K on Ni's site in amorphous Ni50Ta50, mean over sites
functional: DFT-r2SCAN
remark: not checked against measurements; a learned potential made the glass; some hops differ from the host atom's; only 1 site gave a value; sites were chosen for an easy hop of the host's atom
Eb(solute–V_Ni), neighbouring pair, positive for attraction: 0.19 eV

Na at an Ni site in a-Ni50Ta50, averaged over sites
functional: PBEsol on r2SCAN geometries
remark: not checked against measurements; a learned potential made the glass; only 1 site gave a value; sites were chosen for an easy hop of the host's atom
Eb(solute–V_Ni), neighbouring pair, positive for attraction: 0.03 eV

Ga at an Ni site in a-Ni60Nb40, averaged over sites
functional: PBEsol on r2SCAN geometries
remark: not checked against measurements; a learned potential made the glass; only 2 sites gave a value; sites were chosen for an easy hop of the host's atom
Eb(solute–V_Ni), neighbouring pair, positive for attraction: 0.15 eV
vacancy exchange barrier with a neighboring Ni vacancy: 0.10 eV